Sr$_2$Ca$_2$Pb$_2$P$_2$BiSb (Cm, no. 8) by PET-OMAD-S (machine-learned potential) -> Hill-averaged shear modulus G$_H$ 6.09 GPa, E$_{VRH}$ 16.94 GPa, ν (Hill average) 0.392, longitudinal acoustic velocity (polycrystalline average) 2.448 km s⁻¹, S-wave velocity of the polycrystalline material 1.034 km s⁻¹, elastic-constant Debye temperature T$_D$ 110.8 K
YAu$_2$Ge$_2$ (I4/mmm, no. 139) by WC -> electronic density of states near the Fermi level (within about 0.2 eV) 0.261 states/eV per atom